| Compound | Symmetry | Theory | Volume per atom [Å³ per atom] |
|---|---|---|---|
| Ca6AgAuSn4 | I4/mmm | HSEsol | 26.1 |